crystal	symmetry	theory	result
SrFeIO₆	No. 149	r²SCAN shifted to the HSE06 gap	static refractive index n(0) 1.84; optical permittivity ε_opt 3.40; 589 nm refractive index 1.88; birefringence in the long-wavelength limit 0.103; birefringence value (Δn) at λ = 589 nm 0.120; Abbe no. 30
LaCu₂Zn	No. 62	r2SCAN	average volume of lanthanum atoms by Bader partitioning 22.1 Å³; average volume of copper atoms by Bader partitioning 16.6 Å³; average volume of zinc atoms by Bader partitioning 18.1 Å³
Mg₄Ir₂InSn	No. 187	r2SCAN	average volume of magnesium atoms by Bader partitioning 6.6 Å³; average volume of iridium atoms by Bader partitioning 38.8 Å³; average volume of indium atoms by Bader partitioning 23.7 Å³; average volume of tin atoms by Bader partitioning 25.9 Å³
InPa₂Se₆	No. 12	HSE06	magnitude of the largest Pa magnetic moment within atomic spheres 0.50 Bohr magnetons
RuIr₅Ga₆	No. 71	r2SCAN	shortest Ru–Ga distance 2.59 angstrom; shortest Ir–Ga distance 2.60 angstrom
Fe₂Pd₃Pt	No. 63	r2SCAN	Fermi-level DOS projected onto Fe 3d orbitals (per eV per Fe atom) 0.60; Fermi-level DOS projected onto Pd 4d orbitals (per eV per Pd atom) 0.27; Fermi-level DOS projected onto Pt 5d orbitals (per eV per Pt atom) 0.23
AcNiOsO6	P312	r²SCAN+U	volume 13.8 A^3/atom
Y2MnGe3	Pmm2	r2SCAN	Drude plasma energy ħΩ_p 3.33 eV; rms electron group velocity at E_F 4.33 ×10⁵ m/s; electrical resistivity times electron MFP 20.9 ×10⁻¹⁶ Ω m²; smallest intraband plasma frequency 3.10 eV; maximum Drude plasma frequency 3.66 eV; ρ × λ (best axis) 18.0 ×10⁻¹⁶ Ω m²
CrPN3	Amm2	r2SCAN	volume 12.0 A^3/atom
ScPd₅Zn₄	No. 123	r2SCAN	hyperbolic window width 0.00 eV; average interband dielectric loss factor ε″ over the 800–2500 nm band 31
La₂YInO	No. 123	r²SCAN+rVV10	Fermi-level DOS projected onto La 5d orbitals (per eV per La atom) 0.87; Fermi-level DOS projected onto La 4f orbitals (per eV per La atom) 0.11; Fermi-level DOS projected onto Y 4d orbitals (per eV per Y atom) 0.77; Fermi-level DOS projected onto In 5s orbitals (per eV per In atom) 0.007; Fermi-level DOS projected onto In 5p orbitals (per eV per In atom) 0.18; Fermi-level DOS projected onto O 2p orbitals (per eV per O atom) 0.069
C12H19Ga	P-1	r²SCAN+rVV10	modulus of rigidity 6.0 GPa; E-modulus 15.1 GPa; ν 0.26; crystallographic density D_x 1.40 g/cm³; B 10.3 GPa; universal anisotropic index 0.36
Ba2Cu5Zn5	Pmmm	r2SCAN	average partial charge on barium by Bader partitioning 1.13 e; average partial charge on copper by Bader partitioning -0.32 e; average partial charge on zinc by Bader partitioning -0.13 e
YZrO3	C2	r2SCAN	density of states effective mass for electrons 3.2 m_e; effective density of states for electrons at T = 300 K 1.5e+20 per cm³; energy difference between the first and second conduction bands 0.17 eV; effective mass of a hole (m*_h) 12 m_e; hole density-of-states effective mass 9.5 m_e; hole effective density of states (Nv) at 300 K 7.4e+20 per cm³
Mn₂Pt₉Al	No. 123	r2SCAN	μ_0M 0.59 T; degree of spin polarisation at the Fermi energy 16 %
CsSrI₃	No. 63	r²SCAN+rVV10	splitting of the top two valence bands 0.00 eV